Calculated properties

trigonal NbW2RuN4 (P3m1) by PBEsol (remark: without LO-TO splitting) -> ω_max(Γ) 642 cm⁻¹
cubic In4Sb3Bi (P-43m), (001) biaxial strain, ε = +1.5% by r²SCAN (remark: without LO-TO splitting) -> ω_max(Γ) 166 cm⁻¹
tetragonal HfPt2Au (I4/mmm), (001) biaxial strain, ε = +0.5% by HSE06 (remark: without LO-TO splitting) -> ω_max(Γ) 149 cm⁻¹
orthorhombic InGa6As5Sb2 (Imm2), (001) biaxial strain, ε = +1% by PET-OMAD-S (machine-learned potential) (remark: without LO-TO splitting) -> ω_max(Γ) 251 cm⁻¹
tetragonal MgTl2SiSe4 (I-42m) by PBEsol (remark: without LO-TO splitting) -> ω_max(Γ) 403 cm⁻¹
AlInSe2 (Cm) by PBEsol (remark: doubtful: it relaxed to a cell whose proportions differ from the given one's by over 8%; without LO-TO splitting) -> ω_max(Γ) 342 cm⁻¹
cubic IrAgCuAl (F-43m), at the lattice parameters of IrPdCuAl by r²SCAN (remark: without LO-TO splitting) -> ω_max(Γ) 308 cm⁻¹
trigonal Sn3S2Se4 (P-3m1) by HSE06+D3(BJ) (remark: without LO-TO splitting) -> ω_max(Γ) 346 cm⁻¹
orthorhombic B3AlP3As (Amm2), under 1.5 GPa pressure by PBEsol (remark: without LO-TO splitting) -> ω_max(Γ) 697 cm⁻¹
monoclinic MgCd2STe2 (Cm) by PET-OMAD-S (machine-learned potential) (remark: without LO-TO splitting) -> ω_max(Γ) 333 cm⁻¹
MgAs2O6 (P-31m) by PBEsol (remark: without LO-TO splitting) -> ω_max(Γ) 725 cm⁻¹
trigonal Cd3HgZn2Te6 (P3m1) by PET-OMat-S (machine-learned potential) (remark: without LO-TO splitting) -> ω_max(Γ) 175 cm⁻¹
rhombohedral Ga4Al3PAs6 (R3m), -1.5% axial strain in the [0001] direction by SevenNet-0 (machine-learned potential) (remark: without LO-TO splitting) -> ω_max(Γ) 357 cm⁻¹
tetragonal NaLiTeO4 (I-4), +0.8% axial strain in the [110] direction by PET-OMAD-S (machine-learned potential) (remark: without LO-TO splitting) -> ω_max(Γ) 775 cm⁻¹
orthorhombic NbRh5 (Cmmm) by HISS (remark: without LO-TO splitting) -> ω_max(Γ) 273 cm⁻¹
rhombohedral SnCd4Se2Te3 (R3m) by PBEsol (remark: without LO-TO splitting) -> ω_max(Γ) 155 cm⁻¹